Calculated properties

We ran r2SCAN meta-GGA on monoclinic Na₃Sm₂TmS₆ in C2/m and found that its hole mass (along b) is 1.1 m_e, its hole mass (along a) is 1.1 m_e and its hole mass (normal to the ab plane) is 1.7 m_e.
We ran r²SCAN+U+rVV10 on monoclinic Rb₂NaVI₆ in C2/m and found that its hole mass (at 17° from a) is 0.86 m_e, its hole mass (along b) is 1.1 m_e and its hole mass (at 17° from the normal to the ab plane) is 6.8 m_e.
We ran r2SCAN meta-GGA on K2Ca(TeO3)2 in R-3m and found that its hole mass (in the ab plane) is 5.9 m_e and its hole mass (along c) is 5.0 m_e.
When rhombohedral RbLi₂InBr₆ in R-3 is calculated with r²SCAN+rVV10, the hole mass (in the ab plane) is 1.3 m_e.